{"formula": "Bi_As or Bi_P at the In₀.₅Ga₀.₅P/GaAs(001) interface", "case": "1.56×10¹⁴ cm⁻²", "xc": "HSE06 hybrid DFT", "energy relative to the main interface site (in place of As, in the interior of GaAs) [eV]": 0.00, "energy relative to the main interface site (in place of As, in the third atomic layer of GaAs) [eV]": 0.00, "energy relative to the main interface site (in place of As, in the first atomic layer of GaAs) [eV]": 0.05, "energy relative to the main interface site (in place of P, in the interior of In0.5Ga0.5P) [eV]": 0.14}